First-principles data

Formula & System & Method & Remark & ZPE contribution to the adsorption energy of the precursor state before reaction [eV] \\
\hline
α-cristobalite SiO2(101) with 4.9 single silanols per nm² & reaction O-Ta(NMe2)4* + OH → O-Ta(NMe2)3(OH)* + NMe2 (ligand's substitution by a radical; following O-H* + Ta(NMe2)5 → O-Ta(NMe2)4* + HNMe2; the grafted Ta is bonded to one O of the surface), 1.63 nm² cell & r2SCAN+rVV10 & an electron probably moves on adsorption; the surface has already gained unpaired spins & 0.15 \\